With rev-vdW-DF2, we obtain for CH3CH2I adsorbed on Ru(0001) precovered with 1.9 (MeCp) per nm² (1.59 nm² cell) (remark: this method missed its lab check on clean surfaces; the clean surface's cell may differ in width) an E_ads − E_ads(clean surface), positive if weaker of 0.23 eV.
Calculations on SiH2I2 adsorbed on Ni/Si-terminated NiSi(111) precovered with 1.9 (Cp) per nm² (1.54 nm² cell) with rev-vdW-DF2 (remark: this method missed its lab check on clean surfaces; an adsorbed state may be short-lived; the clean surface's cell may differ in width; it binds differently on the clean surface) yield an E_ads − E_ads(clean surface), positive if weaker of 0.06 eV.
With rev-vdW-DF2, we obtain for CH3CH2OH/Rh(111) with 1.9 EtCp nm⁻² preadsorbed (A = 1.57 nm²) (remark: this method missed its lab check on clean surfaces; the clean surface's cell may differ in width; it binds differently on the clean surface) an E_ads − E_ads(clean surface), positive if weaker of 0.20 eV.
Calculations on H2 adsorbed on Mo(321) precovered with 2.4 acac per nm² (1.67 nm² cell, acac: acetylacetonate) with optB88-vdW//rev-vdW-DF2 (remark: the same calculation in rev-vdW-DF2 missed its lab check on clean surfaces; it may split as it lands; the clean surface's cell may differ in width) yield an E_ads − E_ads(clean surface), positive if weaker of 0.07 eV.
Calculations on atomic O on Me-amd/Ir(111) (2.5 Me-amd per nm²) (1.61 nm² cell, Me-amd: N,N'-dimethylacetamidinate) with rev-vdW-DF2 (remark: this method missed its lab check on clean surfaces; the clean surface's cell may differ in width) yield an E_ads − E_ads(clean surface), positive if weaker of -0.04 eV.